We ran DFT (r2SCAN) on Zr4P4S (I4/m) and found that its solar absorption efficiency of a flat surface is 54 %, its LSPR quality factor −ε′/ε″ (λ = 633 nm) is 0.00 and its reflectance R at λ = 633 nm is 38 %. We ran DFT (r2SCAN) on Li7Zn5Ge3 (P3m1) and found that its solar absorption efficiency of a flat surface is 44 %, its LSPR quality factor −ε′/ε″ (λ = 633 nm) is 0.00, its reflectance R at λ = 633 nm is 54 %, its daylight transmittance at a film thickness of 10 nm is 20 %, its reflectance contrast between polarisations at 633 nm is 3 points and its Ep,mid/Ep,max of the three principal plasma energies is 1. We ran DFT (r2SCAN) on GePt₂ (I4/mmm) and found that its solar absorption efficiency of a flat surface is 35 %, its LSPR quality factor −ε′/ε″ (λ = 800 nm) is 0.42, its reflectance R at λ = 800 nm is 66 %, its daylight transmittance at a film thickness of 10 nm is 30 %, its reflectance contrast between polarisations at 800 nm is 33 points and its Ep,mid/Ep,max of the three principal plasma energies is 0.66. We ran DFT (r2SCAN) on CaMgPd (Pnma) and found that its solar absorption efficiency of a flat surface is 30 %, its LSPR quality factor −ε′/ε″ (λ = 633 nm) is 1.24, its reflectance R at λ = 633 nm is 74 %, its daylight transmittance at a film thickness of 10 nm is 40 % and its reflectance contrast between polarisations at 633 nm is 3 points. When B₂Ru₂Y (Fddd) is calculated with DFT (r2SCAN), the solar absorption efficiency of a flat surface is 48 %, the LSPR quality factor −ε′/ε″ (λ = 633 nm) is 0.00, the reflectance R at λ = 633 nm is 52 %, the daylight transmittance at a film thickness of 10 nm is 23 %, the reflectance contrast between polarisations at 633 nm is 6 points and the Ep,mid/Ep,max of the three principal plasma energies is 0.86. When BaCo₂P₂ (I4/mmm) is calculated with r2SCAN+rVV10, the solar absorption efficiency of a flat surface is 51 %, the LSPR quality factor −ε′/ε″ (λ = 633 nm) is 0.00, the reflectance R at λ = 633 nm is 41 %, the daylight transmittance at a film thickness of 10 nm is 42 %, the reflectance contrast between polarisations at 633 nm is 6 points and the Ep,mid/Ep,max of the three principal plasma energies is 1. We ran r2SCAN+rVV10 on Au₂HgK₃ (Cmcm) and found that its solar absorption efficiency of a flat surface is 64 %, its LSPR quality factor −ε′/ε″ (λ = 633 nm) is 0.00 and its reflectance R at λ = 633 nm is 26 %. When Lu₅N₅Zn₂ (I4/mmm) is calculated with r2SCAN+rVV10, the solar absorption efficiency of a flat surface is 60 %, the LSPR quality factor −ε′/ε″ (λ = 633 nm) is 0.00, the reflectance R at λ = 633 nm is 26 % and the reflectance contrast between polarisations at 633 nm is 0 points. When BiCaPt (Pnma) is calculated with r2SCAN+rVV10, the solar absorption efficiency of a flat surface is 51 % and the mean absorption cross section per unit volume of a small sphere in water at wavelengths from 400 to 700 nm is 15.1 μm² per μm³. We ran DFT (r2SCAN) on Mg₂NiY (Cmcm) and found that its solar absorption efficiency of a flat surface is 35 %, its LSPR quality factor −ε′/ε″ (λ = 633 nm) is 0.25, its reflectance R at λ = 633 nm is 61 %, its daylight transmittance at a film thickness of 10 nm is 21 %, its reflectance contrast between polarisations at 633 nm is 3 points and its avg. imaginary dielectric constant from band-to-band transitions (800–2500 nm) is 40.2. When In₄Pd (Im3̄m) is calculated with DFT (r2SCAN), the solar absorption efficiency of a flat surface is 16 %, the LSPR quality factor −ε′/ε″ (λ = 800 nm) is 1.21, the reflectance R at λ = 800 nm is 81 % and the daylight transmittance at a film thickness of 10 nm is 29 %. When BCaGe (P6̄m2) is calculated with DFT (r2SCAN), the solar absorption efficiency of a flat surface is 60 %, the LSPR quality factor −ε′/ε″ (λ = 555 nm) is 0.00, the reflectance R at λ = 555 nm is 23 %, the daylight transmittance at a film thickness of 10 nm is 66 %, the reflectance contrast between polarisations at 555 nm is 1 points and the Ep,mid/Ep,max of the three principal plasma energies is 1. When BMgNi (Pnma) is calculated with DFT (r2SCAN), the solar absorption efficiency of a flat surface is 42 %, the LSPR quality factor −ε′/ε″ (λ = 250 nm) is 0.43, the reflectance R at λ = 250 nm is 49 %, the daylight transmittance at a film thickness of 10 nm is 25 %, the reflectance contrast between polarisations at 250 nm is 4 points and the Ep,mid/Ep,max of the three principal plasma energies is 0.74. We ran DFT (r2SCAN) on ScSi₃Zr (Pmmn) and found that its solar absorption efficiency of a flat surface is 47 %, its LSPR quality factor −ε′/ε″ (λ = 633 nm) is 0.00, its reflectance R at λ = 633 nm is 47 %, its daylight transmittance at a film thickness of 10 nm is 25 %, its reflectance contrast between polarisations at 633 nm is 6 points and its avg. imaginary dielectric constant from band-to-band transitions (800–2500 nm) is 32.2. We ran DFT (r2SCAN) on CGa₂Ni₆ (Fm3̄m) and found that its solar absorption efficiency of a flat surface is 42 %, its LSPR quality factor −ε′/ε″ (λ = 532 nm) is 0.26, its reflectance R at λ = 532 nm is 53 %, its daylight transmittance at a film thickness of 10 nm is 31 % and its reflectance contrast between polarisations at 532 nm is 0 points. When CaGaZn (Imm2) is calculated with DFT (r2SCAN), the solar absorption efficiency of a flat surface is 42 %, the LSPR quality factor −ε′/ε″ (λ = 633 nm) is 0.00, the reflectance R at λ = 633 nm is 58 % and the daylight transmittance at a film thickness of 10 nm is 18 %. When C₆GeSiSr₂ (P6̄m2) is calculated with DFT (r2SCAN), the solar absorption efficiency of a flat surface is 42 %, the LSPR quality factor −ε′/ε″ (λ = 800 nm) is 0.82, the reflectance R at λ = 800 nm is 57 %, the daylight transmittance at a film thickness of 10 nm is 45 % and the reflectance contrast between polarisations at 800 nm is 48 points. When Cu₄Si₄Zr₃ (Immm) is calculated with DFT (r2SCAN), the solar absorption efficiency of a flat surface is 49 %, the LSPR quality factor −ε′/ε″ (λ = 300 nm) is 0.01, the reflectance R at λ = 300 nm is 45 %, the daylight transmittance at a film thickness of 10 nm is 19 % and the reflectance contrast between polarisations at 300 nm is 9 points. When Pd2SbPo (P-6m2) is calculated with DFT (r2SCAN), the solar absorption efficiency of a flat surface is 27 %, the LSPR quality factor −ε′/ε″ (λ = 633 nm) is 0.95, the reflectance R at λ = 633 nm is 72 % and the daylight transmittance at a film thickness of 10 nm is 29 %. We ran r2SCAN+rVV10 on ThCr2Si2-type As₂BaNi₂ and found that its solar absorption efficiency of a flat surface is 48 %, its LSPR quality factor −ε′/ε″ (λ = 633 nm) is 0.00 and its reflectance R at λ = 633 nm is 41 %. We ran DFT (r2SCAN) on Li₂Sn₅ (P4/mbm) and found that its solar absorption efficiency of a flat surface is 13 %, its LSPR quality factor −ε′/ε″ (λ = 800 nm) is 1.54, its reflectance R at λ = 800 nm is 85 %, its daylight transmittance at a film thickness of 10 nm is 19 %, its reflectance contrast between polarisations at 800 nm is 9 points and its Ep,mid/Ep,max of the three principal plasma energies is 0.95. When SbSeTh (P4/nmm) is calculated with r2SCAN+rVV10, the solar absorption efficiency of a flat surface is 52 %, the LSPR quality factor −ε′/ε″ (λ = 1064 nm) is 0.77, the reflectance R at λ = 1064 nm is 63 %, the daylight transmittance at a film thickness of 10 nm is 51 %, the reflectance contrast between polarisations at 1064 nm is 44 points and the Ep,mid/Ep,max of the three principal plasma energies is 1. When Ga₃Mg₅ (P6₃/mcm) is calculated with DFT (r2SCAN), the solar absorption efficiency of a flat surface is 20 %, the LSPR quality factor −ε′/ε″ (λ = 633 nm) is 0.97, the reflectance R at λ = 633 nm is 77 %, the daylight transmittance at a film thickness of 10 nm is 15 %, the reflectance contrast between polarisations at 633 nm is 2 points and the Ep,mid/Ep,max of the three principal plasma energies is 0.76. We ran DFT (r2SCAN) on A15 Mo3Si (Pm-3n) and found that its solar absorption efficiency of a flat surface is 37 %, its LSPR quality factor −ε′/ε″ (λ = 633 nm) is 0.00, its reflectance R at λ = 633 nm is 59 %, its reflectance contrast between polarisations at 633 nm is 0 points and its Ep,mid/Ep,max of the three principal plasma energies is 1.